| formula | space group | theory | ΔHf [eV per atom] |
|---|---|---|---|
| orthorhombic CsNaBiSb | P2₁2₁2₁ | r2SCAN+rVV10 | -0.47 |